When oxygen vacancy near the Al₂O₃/Ge(001) interface (0.4 Å into the amorphous Al2O3 from interface 1, the upper (001) face of Ge against Al2O3, at a site bonded to 1 Al + 2 Ge) is calculated with HSE06 (remark: one site in one model; a metastable level; includes a wider rearrangement of the stack; the carrier is trapped on other atoms nearby; its rebonding leaves an atom further out short of a bond; this method missed its lab check), the defect level (-1/-2) above EV of germanium is 0.59 eV, the trap level depth Ec − Et for the -1/-2 transition, relative to Ec of germanium is 0.07 eV, the -1/-2 CTL referenced to the VBM of amorphous Al₂O₃ is 2.87 eV and the energy from the -1/-2 transition level up to the amorphous Al₂O₃ CBM is 2.57 eV. When Ge_3≡Ge• plus OH near the Ge(001) interface with HfO₂ (0.6 Å into the Ge from interface 2, the lower (001) face of Ge against HfO2) is calculated with HISS (remark: one site in one model; one charge is only metastable; a lower structure may be missing; the passivant also bonds to other atoms; the passivant doesn't stay bonded at the defect; the defect moves or rebonds away from this site; a nearby site is lower; a lower state of another sort isn't counted; its depth differs with its charge; the same calculation in HSE06 missed its lab check), the defect level (0/-2) above EV of germanium is 1.29 eV. When a regular Ge-Ge bond with an added F atom near the nitrided GeO₂/Ge(001) interface (1.1 Å into the Ge from interface 2) is calculated with HISS (remark: one site in one model; one charge is only metastable; the same calculation in HSE06 missed its lab check), the defect level (+1/0) above EV of germanium is 0.98 eV. We ran r2SCAN on a near-interfacial V_Ge center in a SiO₂-on-Ge(001) stack (4.9 Å into the Ge from interface 1, at a site bonded to 4 Ge) (remark: one site in one model; one charge is only metastable; not converged with the cell's size; the same calculation in HSE06 missed its lab check) and found that its defect level (+1/0) above EV of germanium is -0.56 eV, its defect level (0/-1) above EV of germanium is -0.09 eV and its defect level (-2/-3) above EV of germanium is 0.55 eV.